Calculated properties

According to r2SCAN with spin–orbit coupling, Sb₄Se₃ (space group R3̄m) (remark: The undoped crystal's own electrons and holes change the coefficient by 10 μV/K or more up to 10²⁰ per cm³ at 300 K, up to 10²⁰ at 600 K and up to 10²⁰ at 900 K, and the second set's often at heavier doping and lower temperature too. Those values, of which some even have their sign reversed, hang on the overlap, and on giving electrons and holes the same relaxation time. r2SCAN can close a real gap. HSE06 gives these bands no gap) has an intrinsic S_aa(900 K) of 3 μV K⁻¹, a thermopower S (undoped, c direction, 300 K) of 36 μV K⁻¹, a thermopower S (undoped, c direction, 600 K) of -22 μV K⁻¹ and a thermopower S (undoped, c direction, 900 K) of -98 μV K⁻¹.